First-principles data

crystal & space group & system & functional & largest Sb–ligand distance in the first coordination shell [angstrom] & out-of-plane strain ε$_{⊥}$ for the (001) orientation [%] \\
\hline
SbSe$_{2}$ & C2/m & (001) in-plane biaxial strain of +3% & HSE06+D3 & 2.901 & -1.489 \\